Within DFT-HSE06, CsMg3GeBi in P4/nmm is found to have a calculated VBM–CBM gap of 0.8 eV.